a collision-limit estimate on ωB97M(2)//PBE0-D3(BJ) predicts that the gas-phase reaction ZnMeCl → ZnMe + Cl (remark: not checked against measurements) has a maximum possible log10 k∞ at 200 °C, k∞ in s⁻¹ of -33.8, a maximum possible log10 k∞ at 300 °C, k∞ in s⁻¹ of -25.0 and a maximum possible log10 k∞ at 400 °C, k∞ in s⁻¹ of -18.8.

a collision-limit estimate on ωB97M-V//PBE0-D3(BJ) predicts that the gas-phase reaction [TaF5]2 → 2 TaF5 (remark: not checked against measurements) has a maximum possible log10 k∞ at 200 °C, k∞ in s⁻¹ of 6.5, a maximum possible log10 k∞ at 300 °C, k∞ in s⁻¹ of 8.6 and a maximum possible log10 k∞ at 400 °C, k∞ in s⁻¹ of 10.1.